DFT results

Calculations on a surface Rh atom (bonded to 9 Rh, and to C of the adsorbate; 0.1 Å above the adsorbate-free surface's top heavy atom; one of 2 alike) beside intact adsorbed Pt(MeCp)Me3 on bare Rh(111) (coverage 1.01 per nm²) with RPBE ΔSCF on r2SCAN+rVV10 geometries (remark: its lab check passed, but had no case like this; partly dissociated, with a bond stretched by over 18%) yield a Rh 3d5/2 binding energy (referenced to the Fermi level, calibrated to one measured line) of 306.90 eV and a XPS chemical shift of Rh 3d5/2 from the substrate component of -0.32 eV.